Compound  Symmetry  System  Method  Remark  Result
zircon-type O$_4$ScV  I4$_1$/amd  2 GPa  HSE06+BSE  -  binding energy of the lowest zero-momentum exciton 0.490 eV; n at 589 nm including e–h interaction 2.303
C$_3$HfNb$_2$Ta$_3$  P3m1  -  PET-OMat-S (machine-learned potential)  without LO-TO splitting  highest optical phonon frequency at Γ 617 1/cm
Cu$_2$W  I4/mmm  -  r²SCAN  -  density of states within about 0.2 eV of the Fermi energy 0.512 states/eV per atom; average v$_F$ 5.745 10⁵ m/s
BaCa$_2$O$_3$S$_3$Zn$_3$  R3  -  r²SCAN  -  hole eff. mass (directional harmonic avg.) 0.512 mₑ; ω$_{max}$(Γ) of the simulation cell 539.5 1/cm; mixing energy relative to BaZnOS and CaZnOS in the P3m1 structure -6.546 meV/atom
LaNiBi2  P4/nmm  on the lattice of LaPdBi2  GGA-PBEsol  -  density of states within about 0.2 eV of the Fermi energy 0.714 states/eV per atom
PtPbF6  R-3  on the lattice of NiPbF6  GGA-PBEsol  -  lowest zone-center optical phonon frequency (negative if imaginary) 80.75 1/cm
AuMoZr$_2$  P4/mmm  -  TPSS  -  E$_f$ -0.3 eV/atom
CdI2-type I$_2$V  -  -  r2SCAN+D3(BJ)  -  theoretical electronic band gap 2.0 eV